SnK2TeO6 [R3]; HSE06 hybrid DFT; calculated widest gap near the Fermi level: 4.390 eV; calculated gap between filled and empty levels: 4.390 eV